Calculated properties

[r²SCAN] SZr₃(010) surface (space group No. 63), 15.0 Å thick film: surface energy γ = 1.88 J m⁻²